[r²SCAN] O vacancy near the interface of nitrided SiO2 on 4H-SiC(11-20), distance to interface 1 = 5.3 Å, in a-SiO₂, Si coordination number 2 (remark: one site in one model; shallow levels aren't counted): most stable charge state from the VBM to the CBM of 4H-SiC = 0.00 e